Calculated properties

Formula & Symmetry & Case & Method & Remark & Result \\
\hline
α-quartz silicon dioxide & - & iron incorporated on the silicon sublattice (FeSi), charge 0, spin 2, about C2 symmetry & r²SCAN on HSE06 geometries & - & net spin on all the Fe atoms 3.31 electrons; net spin on all the O atoms 0.63 electrons; net spin on all the Si atoms 0.06 electrons \\
monoclinic hafnia & - & iron incorporated on the hafnium sublattice (FeHf), charge +1, spin 5/2, about C1 symmetry & r²SCAN on HSE06 geometries & - & net spin on all the Fe atoms 3.49 electrons; net spin on all the Hf atoms 0.00 electrons; net spin on all the O atoms 1.51 electrons \\
anatase titania & I41/amd & iron incorporated on the titanium sublattice (FeTi), charge -1, spin 5/2, about D2d symmetry & r²SCAN on HSE06 geometries & - & net spin on all the Fe atoms 4.15 electrons; net spin on all the O atoms 0.70 electrons; net spin on all the Ti atoms 0.15 electrons \\
diamond cubic Si & Fd-3m & In on Si's site next to interstitial Fe, charge +1, spin 2, about Cs symmetry & PBEsol on HSE06 geometries & another electronic state than HSE06's; not a gapped ground state in this method & net spin on all the Fe atoms 2.28 electrons; net spin on all the In atoms 0.09 electrons; net spin on all the Si atoms 1.62 electrons \\
beta-silicon nitride & - & interstitial iron (Fe_i), charge 0, spin 1, about S6 symmetry & DD-PBE0 on HSE06 geometries & - & net spin on all the Fe atoms 2.26 electrons; net spin on all the N atoms -0.12 electrons; net spin on all the Si atoms -0.14 electrons \\
Si2N2O (disilicon dinitride oxide) & Cmc21 & iron incorporated on the silicon sublattice (FeSi), charge +1, spin 3/2, about C1 symmetry & r²SCAN on HSE06 geometries & the ground state is unsure & net spin on all the Fe atoms 2.55 electrons; net spin on all the N atoms 0.19 electrons; net spin on all the O atoms 0.17 electrons; net spin on all the Si atoms 0.08 electrons \\